Within SCAN, the (111) surface of Mg2RuH6 (space group Fm-3m) (7.6 Å film) is found to have an ionisation energy of 5.53 eV.
Within LDA, the (010) face of K2Ag2GeSe4 (space group Fddd) (10.2 Å thick film) is found to have an ionisation energy of 5.40 eV.
The (010) face of YAsS (space group Pnma) (7.5 Å thick film) was studied in r2SCAN, where its ionisation energy equals 5.00 eV.
Within PBEsol, the (100) face of EuFCl (space group P4/nmm) (8.0 Å thick film) is found to have an ionisation energy of 2.14 eV.
The (010) face of Ga5AlN3Sb3 (space group Cm) (11.1 Å thick film) was studied in r2SCAN+D3(BJ)+SOC, where its ionisation energy equals 4.92 eV.
Within r2SCAN, the (010) face of CdHg2STe2 (space group Cmc21) (7.7 Å thick film) is found to have an ionisation energy of 5.45 eV.
Within optB86b-vdW, the (010) face of Sr2GeO4 (space group Fddd) (10.4 Å thick film) is found to have an ionisation energy of 5.34 eV.
Within r2SCAN, the (010) face of Cd3SSe2 (space group Cc) (19.1 Å thick film) is found to have an ionisation energy of 6.01 eV.